Calculated properties

FePdP [P4/nmm] by PBEsol => DOS within ~0.2 eV of E<sub>F</sub> 0.979 states/eV per atom, shear modulus (VRH average) 61.33 GPa, Hill Young's modulus E<sub>H</sub> 167.5 GPa, C11 290.7 GPa, C12 131.0 GPa, C13 173.3 GPa
Cs<sub>3</sub>CdH<sub>5</sub> [I4/mcm], copper on the cadmium site, 1 in every 4 substituted by r2SCAN => net magnetic moment of the simulation cell (spin only) 1 μ_B, maximum local spin moment 0.371 μ_B